{"compound": "AgScSe2", "space_group": "P-3m1", "system": "(10-10) face, d_slab = 13.4 Å", "method": "PBEsol", "surface energy per unit area [J m⁻²]": 0.59}
{"compound": "Au2BiSn", "space_group": "Pmmn", "system": "(100) face, d_slab = 4.4 Å", "method": "r2SCAN+SOC", "remark": "doubtful: it includes the strain energy of another functional's geometry", "surface energy per unit area [J m⁻²]": 0.54}
{"compound": "InSb2Se", "space_group": "P-1", "system": "(010) face, d_slab = 20.9 Å", "method": "MS-PBEl", "remark": "doubtful: it includes the strain energy of another functional's geometry", "surface energy per unit area [J m⁻²]": -0.01}
{"compound": "ScSe", "space_group": "P63/mmc", "system": "(11-20) surface, 7.5 Å film", "method": "LDA", "remark": "doubtful: it includes the strain energy of another functional's geometry", "surface energy per unit area [J m⁻²]": 1.14}
{"compound": "Ga2In3Mg4", "space_group": "C2/m", "system": "(100) face, d_slab = 9.2 Å", "method": "PBEsol", "surface energy per unit area [J m⁻²]": 0.68}
{"compound": "BaMg2S3", "space_group": "Immm", "system": "(010) face, d_slab = 12.9 Å", "method": "GAM", "remark": "doubtful: it includes the strain energy of another functional's geometry", "surface energy per unit area [J m⁻²]": 0.37}
{"compound": "Hf4MoGe3", "space_group": "I4/mcm", "system": "(101) surface, 7.0 Å film", "method": "PET-OMAD-S (machine-learned potential)", "surface energy per unit area [J m⁻²]": 1.94}
{"compound": "CNbRuZr", "space_group": "P-6m2", "system": "(11-20) face, d_slab = 6.2 Å", "method": "r2SCAN+SOC", "remark": "doubtful: it includes the strain energy of another functional's geometry", "surface energy per unit area [J m⁻²]": 2.22}
{"compound": "HfRh2Y2", "space_group": "P4/mbm", "system": "(100) face, d_slab = 13.9 Å", "method": "LDA", "remark": "doubtful: it includes the strain energy of another functional's geometry", "surface energy per unit area [J m⁻²]": 1.98}
{"compound": "Al6P5Sb", "space_group": "C2", "system": "(100) face, d_slab = 11.8 Å", "method": "r2SCAN", "surface energy per unit area [J m⁻²]": 1.00}
{"compound": "GeLi2RaSe4", "space_group": "I-42m", "system": "(100) face, d_slab = 7.0 Å", "method": "MS0", "remark": "doubtful: it includes the strain energy of another functional's geometry", "surface energy per unit area [J m⁻²]": 0.36}
{"compound": "Cd4HgS4Se", "space_group": "Cm", "system": "(010) face, d_slab = 8.3 Å", "method": "r2SCAN+rVV10", "surface energy per unit area [J m⁻²]": 0.50}
{"compound": "Pt3Si6Ti", "space_group": "P3m1", "system": "(11-20) face, d_slab = 3.8 Å", "method": "HSE06", "remark": "doubtful: it includes the strain energy of another functional's geometry", "surface energy per unit area [J m⁻²]": 1.34}
{"compound": "magnesium telluride", "space_group": "Pmmn", "system": "(010) face, d_slab = 14.0 Å", "method": "HSE06", "surface energy per unit area [J m⁻²]": 0.24}
{"compound": "V2W7", "space_group": "P-3m1", "system": "(10-10) face, d_slab = 3.8 Å", "method": "HSE06", "remark": "doubtful: it includes the strain energy of another functional's geometry", "surface energy per unit area [J m⁻²]": 3.65}
{"compound": "Hf2RhRu", "space_group": "Fm-3m", "system": "(110) face, d_slab = 9.1 Å", "method": "LDA", "remark": "doubtful: it includes the strain energy of another functional's geometry", "surface energy per unit area [J m⁻²]": 2.11}